[r2SCAN+U] Cu3Hf2Ta2O12 (copper hafnium tantalum oxide) (Pn-3), (201) surface (remark: may be polar): surface formation energy = 1.61 J m⁻²
[r2SCAN+rVV10] BiOS (I4/mmm), (107) surface (remark: may be polar): surface formation energy = 0.69 J m⁻²
[DFT (r2SCAN)] B2 RuSi, (210) surface: surface formation energy = 2.00 J m⁻²
[DFT (r2SCAN)] LaYO3 (lanthanum yttrium oxide) (C2), (001) surface: surface formation energy = 1.01 J m⁻²
[DFT (r2SCAN)] Ca1 Hf1 O6 Te1 (Pna2_1), (110) surface: surface formation energy = 1.32 J m⁻²
[r2SCAN+rVV10] AgCdZnTe3 (silver cadmium zinc telluride) (P-3m1), (10-18) surface: surface formation energy = 0.30 J m⁻²
[DFT (r2SCAN)] Pb2ZrTiO6 (lead zirconium titanium oxide) (I4mm), (211) surface (remark: perhaps lowered by a distortion): surface formation energy = 0.96 J m⁻²
[DFT (r2SCAN)] Y2Cu8InSn intermetallic (P-4m2), (102) surface: surface formation energy = 1.29 J m⁻²